Simulation summary

DD-r2SCANH predicts that orthorhombic Ag2SiS3 [Cmc2_1, orthorhombic] has a calculated bandgap of 2.64 eV.
HSE12s gives tetragonal Zr8CuNiGa2 [P422, tetragonal] a calculated bandgap of 0.00 eV.
r2SCAN meta-GGA predicts that the (1 1 0) face of monoclinic SrYO [C2/m, monoclinic] (7.8 Å thick film) has a calculated bandgap of 0.00 eV.
HSE06 hybrid DFT predicts that rhombohedral K2Rb2CdP2 [R3m, rhombohedral] has a calculated bandgap of 1.35 eV.
HSE12s gives the (0001) face of trigonal Hf2CuZn6 [P-3m1, trigonal] (11.1 Å thick film) a calculated bandgap of 0.00 eV.
r2SCAN meta-GGA predicts that the (0 0 1) face of orthorhombic Mg8AuAl2 [Immm, orthorhombic] (7.1 Å thick film) has a calculated bandgap of 0.00 eV.
HSE06 hybrid DFT gives ZrCuGa [F-43m] a calculated bandgap of 0.00 eV.
vdW-DF-cx gives a (010) film of Au5Cu (approximately 8 Å in thickness, {11-20}-oriented in the parent hexagonal frame, lithium in place of the outermost gold) a calculated bandgap of 0.00 eV.